Computed values

Task: estimate the PBEsol ΔSCF on r2SCAN+rVV10 geometries result for a Cl atom (bonded to Ti; Cl-Ti 2.19 Å) of intact adsorbed TiCl4 on a-HfO₂ with F coverage of 6.7 nm⁻² (coverage 0.84 per nm²) (remark: not checked against measurements; one small patch, and a learned potential made the glass; the surface is metastable, as it has a lower form; a bond of the surface opens).
Answer: Cl 2p3/2 XPS chemical shift referenced to the Cl atom bonded to Ti in the free TiCl₄ molecule -1.88 eV

Task: estimate the HSE06 ΔSCF on r2SCAN+rVV10 geometries result for a Cl atom (in Cl3Zr; bonded to Zr; accepting an H bond from O; one of 3 alike) of the adsorbed product of the step O-H* + ZrCl4 → O-ZrCl3* + HCl on hydroxylated anatase TiO₂(001) surface (4.7 terminal OH/nm²) (coverage 0.78 per nm²) (remark: not checked against measurements; the real surface's full reconstruction is left out; the product may have lower forms).
Answer: Cl 2p3/2 XPS chemical shift referenced to the Cl atom bonded to Zr in the free ZrCl₄ molecule -1.85 eV